Simulation summary

According to r²SCAN, NaLaHf2O6 in P4/mmm, No. 123 (remark: doubtful) has an electron band mass of 1.18 m_0.
According to rev-vdW-DF2, Li2GeI4 in I4/mmm (remark: without LO-TO splitting) has a highest Γ-point phonon frequency of 348 1/cm.
At the HSE06 level, SrAg5 in F-43m, No. 216 shows a theoretical bandgap of 0.0 eV.
According to r²SCAN, RhAgNiAl5 in P3m1, No. 156 (at p = 2 GPa) has a volume per atom of 15 A^3/atom.
According to rev-vdW-DF2, HfVS4 in C2/m, No. 12 has a DOS within ~0.2 eV of E_F of 0.500 states/eV per atom, a spin polarisation of the electronic states near the Fermi level of 84.06 % and a largest atomic spin magnetic moment of 0.996 Bohr magnetons.
According to GW (G₀W₀@r2SCAN), Rb2KAg3Sb2 in R-3m (-1% biaxial strain in the (10-10) plane) has a theoretical lowest direct band-gap energy E_dir of 1.974 eV.
According to LDA, Mg3Zn3S2Se4 in P3m1 has a volume per atom of 22 A^3/atom.
According to r²SCAN, TiWN in P4/nmm has a DOS within ~0.2 eV of E_F of 0.605 states/eV per atom, a Hill shear modulus of 135.3 GPa, a Hill-averaged Young's modulus of 347.8 GPa, a single-crystal elastic constant C11 of 435.2 GPa, a single-crystal elastic constant C12 of 104.0 GPa and a single-crystal elastic constant C13 of 219.9 GPa.
According to HSE06+D3, C8H4N2 in P21/c, No. 14 (remark: doubtful) has a hole effective mass (harmonic mean over directions) of 2.201 m_0.
According to PBEsol, Cs5AuAsP in R-3m, No. 166 (R-3m chemical order, 0% hetero-pairs) has an E_form of -0.4 eV atom⁻¹.
At the MACE-MPA-0 (machine-learned potential) level, Co6In5Al in Cmmm, No. 65 shows a softest optical mode frequency at q = 0 (negative if unstable) of 85.69 1/cm.
At the LDA level, MnFeCo3Ni3 in P4mm, No. 99 (remark: doubtful: it includes the strain energy of another functional's geometry) shows an E_form of 0.0 eV atom⁻¹.